Q: What does GGA-PBEsol give for FeBe5 [F-43m] (ferromagnetic (001) planes stacked antiferromagnetically)?
A: The density of states within about 0.4 eV of the Fermi level is 0.590 states/eV per atom, the largest spin moment on one atom is 1.147 μB and the energy relative to the ferromagnetic start is 35.07 meV per Fe atom.

Task: estimate the TM result for Al5Ni6Si [Cmmm].
Answer: density of states within about 0.4 eV of the Fermi level 0.396 states/eV per atom

Task: estimate the r2SCAN+rVV10 result for Ba3La6CoCu2 [P-31m] (P-31m order with 33% unlike pairs).
Answer: density of states within about 0.4 eV of the Fermi level 1.438 states/eV per atom and energy relative to the P-31m order with 67% unlike pairs 10.31 meV/atom

Q: What does r2SCAN meta-GGA give for AlIn5P2As4 [P4mm] (-1% strain applied along the [110] axis)?
A: The density of states within about 0.4 eV of the Fermi level is 0.410 states/eV per atom.